First-principles data

A surface Mo atom (bonded to O and 10 Mo, and to N of the adsorbate; 1.0 Å below the adsorbate-free surface's top heavy atom) beside intact adsorbed Ti(NMe2)4 on Mo(110) with half a monolayer of O adsorbed at three-fold hollows in a (2×1) pattern (coverage = 0.89/nm2) was studied in r2SCAN+rVV10 (remark: at best metastable, as a reacted form is lower), where its molybdenum–oxygen bond length equals 2.09 angstrom, its shortest Mo–Mo bond length equals 2.58 angstrom, its Mo-Mo bond length (max) equals 3.33 angstrom and its molybdenum–nitrogen bond distance to the adsorbate equals 2.35 angstrom.